Calculated properties

Crystal  Symmetry  Case  Functional  Remark  Result
SrAs2O6  P-31m  interstitial Sr, in the growth that favours it most  r²SCAN with HSE06 band edges  further charges may be stable  defect formation energy ΔH_D,q (q = +2, E_F = E_V) -1.78 eV; defect formation energy ΔH_D,q (q = +1, E_F = E_V) 2.39 eV; defect formation energy ΔH_D,q (q = 0, E_F = E_V) 5.85 eV
pentlandite-type Co₈RhS₈  -  dilute N(S) defect  DFT (r2SCAN)  -  solution energy at the solubility limit 0.51 eV; volume change -5.9 Å³ per solute atom
cubic Ag₃AuSeS  No. 199  -  r²SCAN with HSE06 band edges  only lower bounds  n-type Fermi-level limit below the conduction band edge 0.19 eV
sphalerite-type CdSe  -  Ni(Cd) defect, at the chemical potential limit most favorable to the defect  r²SCAN+rVV10 with HSE06 band edges  -  defect formation energy ΔH_D,q (q = +2, E_F = E_V) 1.24 eV; defect formation energy ΔH_D,q (q = +1, E_F = E_V) 0.51 eV; defect formation energy ΔH_D,q (q = 0, E_F = E_V) 0.66 eV; defect formation energy ΔH_D,q (q = -1, E_F = E_V) 2.36 eV